1. clean CoSi<sub>2</sub>(111) surface with Si–Co–Si trilayer termination, O atom (bonded to C; one of 4 alike) of intact adsorbed W(CO)6, adsorbate coverage of 0.91 per nm²: r2SCAN on r2SCAN+rVV10 geometries (remark: partly dissociated, with a bond stretched by over 18%; at best metastable, as a reacted form is lower) Bader atomic charge q(O) in the electronic ground state -1.14 e, Bader charge of O with the core hole (hole charge included) -0.73 e, adsorbate Bader electron gain in the core-hole state (overstates charge transfer) 0.82, highest minus lowest initial-state O 1s core-level shift (CLS) among like atoms 0.52 eV
2. initially clean β-Si<sub>3</sub>N<sub>4</sub>(10-10) surface with 2 N replaced by 3 O at each of 2.3 sites per nm², reaction 2 N(surface) + 3 H2O(g) → 3 O(surface) + 2 NH3(g), surface area of 1.32 nm² per cell: rev-vdW-DF2//r2SCAN+rVV10 (remark: not checked against measurements; a rebuilt layer, which a real surface needn't reach) mean differential reaction energy over the range from zero to this coverage -6.78 eV, avg. reaction energy, initial coverage 1.5 nm⁻², final coverage as stated -6.43 eV
3. O-site vacancy in 2:1 In:Ga amorphous oxide (cation atomic ratio), structure 3, 180 atoms per cell, E<sub>F</sub> = E<sub>C</sub>, μ = ½E(O<sub>2</sub>): HSE06 (relaxed in HSE06) (remark: a learned potential made the glass; not checked against measurements) E<sub>f</sub> + E<sub>m</sub> (lowest formation energy, long-range migration barrier), q = +2 2.51 eV
4. amorphous InGaZnO<sub>4</sub>, O atom (bonded to 1 In and 3 Zn; 3.11 Å from the defect) at interstitial H (charge -1; as a hydroxyl; nearest metals Zn at 2.5 Å, Ga at 2.6 Å, Ga at 2.6 Å, Zn at 2.7 Å and In at 3.0 Å): LAK on r2SCAN geometries (remark: such values missed their lab check; a learned potential made the glass; it may ionize in a larger cell; metals trap two of the electrons, and in HSE06 such forms are almost never as stable as charge +1; includes a lasting rearrangement of the glass) ¹⁷O NMR quadrupolar coupling parameter C_Q 1.12 MHz
5. W<sub>3</sub>CoB<sub>3</sub> [Cmcm, orthorhombic], r2SCAN-relaxed structure, a < b < c: r2SCAN + spin-orbit coupling + Boltzmann transport with a constant mean free path (remark: the same calculation in r2SCAN missed its lab check; the mean Hall coefficient's sign depends on the scattering that is assumed) 295 K Hall concentration (unsigned, from the mean Hall coefficient) 1.68 ×10²² cm⁻³, Hall mobility per nm of mean free path at 295 K 1.62 cm² V⁻¹ s⁻¹
6. OH-covered Cu<sub>2</sub>O(100) (5.6 bridging OH per nm²), a model for native Cu oxide, H2O adsorbed on a full inhibitor layer of butanethiol (bound by BuSH + OH* → C4H9S* + H2O; 5.6 per nm²), A = 1.43 nm² per cell: transition-state theory on r2SCAN+rVV10 (remark: this method missed its lab check on layers' densities and losses) Arrhenius E<sub>a</sub> for molecular desorption at 250 °C 0.04 eV, log10 of the pre-exponential for desorption of the adsorbed molecule without reaction, in s⁻¹, at 250 °C 13.1, log10(k<sub>des</sub>/s⁻¹) for molecular desorption at 150 °C 12.6, log10(k<sub>des</sub>/s⁻¹) for molecular desorption at 250 °C 12.7, log10(k<sub>des</sub>/s⁻¹) for molecular desorption at 350 °C 12.8, log10(k<sub>des</sub>/s⁻¹) for molecular desorption at 450 °C 12.8
7. a shorted capacitor of polar (Pca21) HfO2 (001) between Ta-ended TaN(111) electrodes, 8 cation planes thick, rock-salt TaN strained to fit the film, abrupt single-domain model, polarization counted from cubic fluorite, at the interface that the polarization points away from: r2SCAN+rVV10 (remark: not checked against measurements; an electrode reconstructed) distance between the film's outermost cation plane and the first electrode plane 2.87 Å, Δz<sub>buckling</sub> (first electrode layer) 0.18 Å, net Bader charge on the half of the electrode adjacent to the interface 4.52 e/nm², average Bader charge of the film's outermost O atoms -1.34 e, Δz<sub>max</sub> of the film's O beyond its outermost cations 1.61 Å
8. amorphous Ga-Zn oxide (Ga:Zn = 2:1), O atom (neighbours Ga at 1.79 Å (which has 3 O), Zn at 1.91 Å (4 O), Zn at 2.07 Å (4 O); 1.72 Å from the defect) at an O vacancy holding one H (charge 0; as H on metal; the missing O was bonded to 2 Ga and 1 Zn; nearest metals Zn at 1.6 Å, Ga at 1.9 Å, Ga at 2.2 Å, Zn at 3.3 Å and Zn at 3.6 Å): DFT (r2SCAN) (remark: not checked against measurements; a learned potential made the glass; this form is never the stable one in HSE06) ¹⁷O isotropic hyperfine coupling constant -30.4 MHz, principal value of A(¹⁷O) with the smallest magnitude -10.9 MHz, principal ¹⁷O HFCC (middle in magnitude) -11.1 MHz, principal ¹⁷O HFCC (largest in magnitude) -69.3 MHz
9. monoclinic HfO<sub>2</sub>, space group P21/c, doped with lanthanum (12.5% of cation sites) and containing 3.12% compensating oxygen vacancies, on a (111) polar-phase template at +2% epitaxial strain, in its own energetically favored orientation, one Hf<sub>28</sub>La<sub>4</sub>O<sub>62</sub> quasirandom configuration: DFT (r2SCAN) (remark: not checked against measurements) minimum pseudocubic lattice parameter 5.057 Å, pseudocubic lattice parameter b<sub>pc</sub>, with a<sub>pc</sub> ≤ b<sub>pc</sub> ≤ c<sub>pc</sub> 5.205 Å, largest of the three pseudocubic cell lengths 5.350 Å
10. solid In(iPr-amd)3, molecular crystal, space group R3, 1 formula unit per primitive cell, an ordered model of a disordered crystal: rev-vdW-DF2 (remark: this method missed its lab check on differences between like compounds) change in zero-point vibrational energy (ZPVE) upon sublimation -2.5 kJ/mol
11. reaction Cl<sub>2</sub> + GeH<sub>2</sub>(GeH<sub>3</sub>)<sub>2</sub> → GeH<sub>2</sub>Cl(GeH<sub>3</sub>) + GeH<sub>3</sub>Cl in aqueous solution, 1 molar in pure water, molecules treated as undissociated, explicit solvent omitted: ωB97M-V/SMD//B3LYP-D4 (remark: checked against only a few measurements) G(products) − G(reactants) at 25 °C -303.7 kJ/mol, electronic energy difference ΔE<sub>el</sub> (products minus reactants) -302.8 kJ/mol
12. Cs (single atom) / free-standing pristine 1L 1H-WS<sub>2</sub>, landing site, 81 atoms in the sheet supercell: r2SCAN+rVV10 (remark: the spin state depends on the k-mesh) E<sub>HOMO</sub> vs. vacuum level on the side with the atom -2.73 eV, lowest unoccupied eigenvalue aligned to the electrostatic vacuum potential on the atom's side -2.67 eV